Computed values

[optB88-vdW] Al3SnTa2 [Fmmm]: D(E) averaged from about 0.2 eV below to about 0.2 eV above EF = 0.341 states/eV per atom
[optB88-vdW] At2H4Li5Rb [C222]: formation enthalpy = -0.63 eV/atom
[r2SCAN meta-GGA] Ca5MgSe6 [Cm]: static dielectric constant ε0 = 6.2
[DFT-LDA] GeSb2Se4 [R-3m]: bulk modulus K = 50 GPa